Be2SeTe [P-4m2], neutral missing selenium atom (v_{Se}), 32-atom host supercell
functional: DD-RSH-CAM
theoretical largest energy gap near the Fermi level: 2.320 eV
theoretical energy gap between occupied and unoccupied states: 2.320 eV

InCu3 (0001) [P63/mmc], 6.4 Å thin film
functional: HSE06 hybrid DFT
remark: doubtful: it includes the strain energy of another functional's geometry
surface energy σ: 1.01 J/m^2

TiNb2Hf2C5 [R3m], neutral missing niobium atom (v_{Nb}) (site 1 of 2), relative to the pure elements, supercell of 40 atoms
functional: r2SCAN meta-GGA
formation energy: 7.16 eV

Fe3Ge2 [C2/m], osmium substituting for iron (Os_{Fe}), 1 out of 18
functional: r²SCAN+rVV10
density of states within about 0.4 eV of the Fermi energy: 0.464 states/eV per atom
spin polarisation near the Fermi level: -13.35 %
net magnetic moment of the simulation cell (spin only): 39.05 Bohr magnetons
maximum atom-resolved spin moment: 2.534 Bohr magnetons

MoHf4C5 [R-3m], neutral missing hafnium atom (v_{Hf}) (site 2 of 2), relative to the pure elements, supercell of 30 atoms
functional: PET-OMat-S (machine-learned potential)
formation energy: 8.71 eV

Li4CaAsP [P2/m]
functional: optB88-vdW
remark: doubtful: it includes the strain energy of another functional's geometry
ΔEf: -0.94 eV/atom

PdGdSb (10-10) [P63mc], 11.8 Å thin film
functional: HSE06 hybrid DFT
theoretical Eg: 0.00 eV

AgRaPoF [P4/nmm]
functional: PET-MAD-S 1.6 (machine-learned potential)
V/N: 28.6 Å³ per atom

NbTa2Sb [P42/mmc], neutral niobium-on-tantalum antisite (Nb_{Ta}), relative to the pure elements, supercell of 32 atoms
functional: r2SCAN meta-GGA
formation energy: -0.28 eV

t-VLaO4, hydrogen substituting for oxygen (H_{O}), dopant: H, 12.5%
functional: DFT (PBEsol)
net magnetic moment of the simulation cell (spin only): 1 Bohr magnetons
maximum atom-resolved spin moment: 0.647 Bohr magnetons

Bi2Pt7CaP2 [I4/mmm], nickel substituting for platinum (Ni_{Pt}) (12-fold site), 1 out of 14
functional: r2SCAN meta-GGA
lattice parameter a: 3.982 Å
c: 29.23 Å
⟨dNN⟩ (dopant site, 12-fold coordination): 2.887 Å
change in average atomic volume: -0.702 %

Y2Ir5P2 [P4/mmm], neutral P interstitial, 36-atom cell
functional: r2SCAN meta-GGA
maximum atomic displacement in the host lattice: 0.960 Å